DFT results

CsRbAu2O2 (space group Fmm2, No. 42) | HSE | calculated smallest direct gap 2.66 eV